Calculations on the reaction Al(CH3)2(Cp)* → Al(CH3)(Cp)* + CH3* on Al-terminated RuAl(100) with RPBE//rev-vdW-DF2 (remark: an adsorbate's ring lies on the surface, and has nearly left its metal) yield an E$_{TS}$ − E$_{IS}$, with the adsorbed reactant as initial state of 0.77 eV.
Calculations on an O atom (bonded to 3 Ga; 3.26 Å from the defect) at interstitial H (charge +1; as a hydroxyl; nearest metals Ga at 2.4 Å, Zn at 2.5 Å, Ga at 3.0 Å, Ga at 3.1 Å and Ga at 3.2 Å) in a-Ga-Zn-O (cation ratio Ga:Zn = 5:1) with HSE06 on r2SCAN geometries (remark: such values missed their lab check; a learned potential made the glass) yield a ¹⁷O quadrupole coupling constant (C_Q) of 5.42 MHz.
With r2SCAN-D4//ωB97X-D3(BJ), we obtain for the reactant adduct in the vapor-phase protolysis step RhCl3 + H2O2 → Rh(OOH)Cl2 + HCl (singlet) (remark: not checked against measurements; a ground state's spin is unsure) a relative enthalpy at 298 K (vs. separated reactants) of -100.0 kJ mol⁻¹.
Calculations on O$_{3}$ on Cp-precovered Rh(111) (1.9 Cp/nm²) (1.57 nm² cell) with optB88-vdW//rev-vdW-DF2 (remark: the same calculation in rev-vdW-DF2 missed its lab check on clean surfaces; includes a transfer of charge that depends on the cell, and is probably overstated; an adsorbed state may be short-lived; only a state on top of the layer, and a chemisorbed one may have been missed; it may split as it lands) yield an adsorption energy, with more negative values meaning stronger binding of -1.03 eV.
Calculations on the reaction Ge-H* + GaMe3 → Ge-GaMe2* + CH4 (ligand exchange on a hydrogen-ended surface) on H-terminated Ge(100)-(2×1) with one H per dimer atom (1.28 nm² cell) with r2SCAN+rVV10 (remark: not checked against measurements) yield an energy barrier measured from the adsorbed state of 0.88 eV, a ΔE$_{TS}$ with reactants at infinite separation as reference of 0.35 eV, an energy barrier of the reverse surface reaction, from adsorbed products of 1.65 eV and an overall energy barrier including desorption (largest rise from any state to a later one) of 0.88 eV.
With ωB97M-V/C-PCM//B3LYP-D4, we obtain for Ge-Si bond oxidation by H$_{2}$O$_{2}$ + H$_{3}$O⁺ (aqueous, GeH$_{2}$(SiH$_{3}$)-SiH$_{3}$ cluster as a model for SiGe) (3 further explicit waters, etchant at 1 mol/L, its parts already together, one-step oxidation) (remark: this method missed its lab check) a Gibbs energy barrier ΔG‡ from separated reactants, new Ge-O and Si-O bonds, cleaved Ge-Si and O-O bonds and 2 H transfers, 25 °C of 138.4 kJ mol⁻¹.
With DD-RSH-CAM + a hydrogenic model with r2SCAN's band mass, we obtain for B at an interstitial site (B$_{\mathrm{i}}$) in B1 PbS (remark: a lower state may be missing; spin-orbit coupling matters here, and is left out; this method missed its lab check) a trap level E$_{t}$ − E$_{v}$ (+2/+3) of 0.59 eV, a trap depth E$_{c}$ − E$_{t}$ (+2/+3) of 0.00 eV, a trap level E$_{t}$ − E$_{v}$ (+1/+2) of 0.59 eV, a trap depth E$_{c}$ − E$_{t}$ (+1/+2) of 0.00 eV, a trap level E$_{t}$ − E$_{v}$ (0/+1) of 0.59 eV and a trap depth E$_{c}$ − E$_{t}$ (0/+1) of 0.00 eV.
With LAK on r2SCAN geometries, we obtain for an O atom (bonded to 2 Ga and 1 Zn; 2.93 Å from the defect) at interstitial H (charge -1; as H on metal; nearest metals In at 1.7 Å, Ga at 2.6 Å, In at 2.7 Å, Ga at 2.8 Å and Zn at 2.8 Å) in amorphous In-Ga-Zn oxide (In:Ga:Zn = 1:4:1) (remark: such values missed their lab check; a learned potential made the glass; usually not the lowest form at this charge) a ¹⁷O quadrupole coupling constant (C_Q) of 5.66 MHz.
Calculations on an O self-interstitial (O$_{\mathrm{i}}$) in HfZrO$_{4}$ [Pc] (net spin 1 μB at charge +1 and 0 μB at charge 0) with DFT-HSE06 (remark: one charge is never the lowest (negative U); such values missed their lab check) yield a reorganisation energy λ for q = +1, starting at the q = 0 equilibrium geometry of 1.05 eV, a Huang–Rhys factor on the q = +1 potential energy surface, starting from the q = 0 structure of 27, a 1D effective phonon energy ħΩ, charge +1, +1/0 CCD of 33 meV, a reorganisation energy λ for q = 0, starting at the q = +1 equilibrium geometry of 1.33 eV, a Huang–Rhys factor on the q = 0 potential energy surface, starting from the q = +1 structure of 33 and a 1D effective phonon energy ħΩ, charge 0, +1/0 CCD of 35 meV.
With r2SCAN on HSE06 geometries, we obtain for Cr substituting for B (CrB) in c-BN (charge +1, spin 1, about Td symmetry, nucleus: Cr with 4 N at 1.77 Å, part of the defect and with the most spin) a net unpaired spin inside the atomic Voronoi polyhedron of 1.902 electrons.
Calculations on migration of the complex of substitutional Sn and a vacancy on Ni sites along the Σ3 (111) symmetric tilt grain boundary about [1-10] in CsCl-structured NiAl with DFT-r2SCAN (remark: not checked against measurements) yield an E$_{seg}$ relative to the same defect in bulk NiAl (negative = bound) of -2.06 eV.
Calculations on erbium replacing boron in cubic BAs with DFT-r2SCAN yield a number of unpaired non-4f electrons (q = +2) of 0.0, a number of unpaired non-4f electrons (q = +1) of 1 and a number of unpaired non-4f electrons (q = 0) of 0.0.
Calculations on the reaction MgCl2(N2H4)* + 2 H* (on O) → Mg vacancy holding 2 H + MgCl2(N2H4)(g) at a top Mg atom (originally bonded to 5 O) on unpassivated MgO(100) surface (1.41 nm² cell) with ωB97M-V//r2SCAN+rVV10 (remark: not checked against measurements; a state may be metastable) yield an energy to desorb the etch product of 3.14 eV.
With r2SCAN+rVV10//rev-vdW-DF2, we obtain for SiH3 adsorbed on Si-terminated IrSi(011) (axes b < a < c) precovered with 15.3 Si per nm² (1.57 nm² cell) (remark: the same calculation in rev-vdW-DF2 missed its lab check on clean surfaces; the layer is metastable) an E$_{form}$ using SiH$_{4}$ gas and H$_{2}$ gas as references of -1.09 eV.
Calculations on Zn substituting for Ta (ZnTa) in Ta$_{2}$N [P-31m] (rich limits set by the pure elements or spontaneous vacancies, ignoring other compounds) with RPBE on r2SCAN geometries (remark: not checked against measurements) yield a heat of solution of bulk zinc at the Ta-rich limit of 2.18 eV and a heat of solution of bulk zinc at the N-rich limit of 1.00 eV.
Calculations on a single Fe adatom on TiN(111), with a full layer of O in the places of the next N with r2SCAN+rVV10 (remark: an idealized termination) yield a nearest-neighbour distance to O at the saddle point for the most facile hop of 1.92 Å, an elevation above the unadsorbed surface's outermost atom at the activated state of the easiest hop of 1.27 Å, a net Bader charge at the saddle point of the lowest-energy hopping path of 1.08 e and a magnitude of the adatom's Hirshfeld magnetic moment (spin only) at the easiest hop's transition state of 3.22 μB.